Simulation summary

AgAl in P-6m2, -1.6% biaxial strain in the (0001) plane by SCAN (remark: doubtful) => energy relative to the unstrained cell 4.235 meV/atom
27R-silicon carbide, +0.75% uniaxial strain along [1-100] by DFT-PBE => lattice constant a 3.110 Å, lattice constant c 68.32 Å, density 3.155 g/cm³, mean distance to the nearest neighbour 1.897 Å, shortest distance from C to its first shell of neighbours 1.896 Å, longest distance from C to its first shell of neighbours 1.905 Å [observed: unstrained SiC (27R, R3m): a = 3.073, c = 67.86 Å, density 3.21 g/cm³]